PBEsol ΔSCF on r²SCAN+rVV10 geometries run on p(2×2)-O/Ir(111) (0.25 ML, fcc hollow), surface Ir atom (bonded to 9 Ir, and to C of the adsorbate; 1.1 Å below the adsorbate-free surface's top heavy atom; one of 2 alike) beside reacted InMe3 (split into CH3In (on Ir) and 2 × CH3 (on Ir)), coverage 0.98 per nm² (remark: its lab check passed, but had no case like this; other products may be lower) finished: Ir 4f7/2 core-electron binding energy (CEBE) from E_F on a scale anchored to one measured line = 60.39 eV, Ir 4f7/2 binding energy shift relative to the substrate peak = -0.42 eV